When Li2GeSe3 [Imm2, #44] is calculated with PBEsol, the lowest zone-center optical phonon frequency (negative if imaginary) is 38.85 1/cm.
We ran LDA+U on MgLa2TiO6 [R-3, #148] and found that its lowest zone-center optical phonon frequency (negative if imaginary) is -53.45 1/cm, its one-third of the trace of the high-frequency dielectric tensor is 5.176, its directionally averaged long-wavelength refractive index is 2.275 and its signed birefringence (n_ε − n_ω) is -0.068.
When BaLa2O2 [I4/mmm, #139] is calculated with PBEsol, the lowest zone-center optical phonon frequency (negative if imaginary) is 20.16 1/cm.
We ran PBEsol on Si3Se4 [Pbam, #55] (remark: doubtful: it relaxed to a cell whose proportions differ from the given one's by over 8%) and found that its lowest zone-center optical phonon frequency (negative if imaginary) is 45.76 1/cm.
When CaMg2Ga2 [I4/mmm, #139] is calculated with PET-OMat-S (machine-learned potential), the lowest zone-center optical phonon frequency (negative if imaginary) is 95.54 1/cm.
When MgCdZnSe3 [R3m, #160] is calculated with PBEsol, the lowest zone-center optical phonon frequency (negative if imaginary) is 34.13 1/cm.
When vanadium(V) fluoride (VF5) [Cc, #9] (at 1 GPa) is calculated with r²SCAN+D3(BJ), the lowest zone-center optical phonon frequency (negative if imaginary) is 18.28 1/cm.
We ran r²SCAN+rVV10 on ordered Mg0.5Cd0.25Zn0.25O [Pmmm, #47] and found that its lowest zone-center optical phonon frequency (negative if imaginary) is 128.4 1/cm.
When CuGeAsSe [R3m, #160] is calculated with SevenNet-l3i5 (machine-learned potential), the lowest zone-center optical phonon frequency (negative if imaginary) is 47.58 1/cm.
When GaAl4N2As3 [R3m] (-0.75% biaxial strain in the (0001) plane) is calculated with r2SCAN, the lowest zone-center optical phonon frequency (negative if imaginary) is 51.67 1/cm.
When NaAlAsH [P63mc, #186] (on the lattice of NaAlPH) is calculated with CAM-B3LYP, the lowest zone-center optical phonon frequency (negative if imaginary) is 62.91 1/cm.
When ordered Rb2S0.5Se0.5 [P4/mmm, #123] is calculated with r²SCAN+D4, the lowest zone-center optical phonon frequency (negative if imaginary) is 50.62 1/cm, the one-third of the trace of the high-frequency dielectric tensor is 3.050, the directionally averaged long-wavelength refractive index is 1.746 and the signed birefringence (n_ε − n_ω) is 0.001.